Computed values

Compound & Space group & System & Method & Result \\
\hline
NbW & Cmme & - & DFT (r2SCAN) & crystal density 13.66 g/cm³; average nearest-neighbour interatomic distance 2.746 Å; unit cell dimension a 3.216 Å; lattice parameter b 4.559 Å; lattice parameter c 9.177 Å; smallest separation between any tungsten atom and another atom 2.702 Å \\
Ba₂BeN₂ & I4/mmm & +1.5% [100] uniaxial strain, lateral dimensions fixed & hybrid DFT (HSE06) & calculated minimum vertical band gap 1.644 eV \\
MgAl2O4 spinel & Fd-3m & -2.4% biaxial strain in the (111) plane & DFT (r2SCAN) & calculated minimum vertical band gap 6.459 eV \\
PdPtSn2S8 & P-1 & - & r²SCAN0 & calculated minimum vertical band gap 2.494 eV \\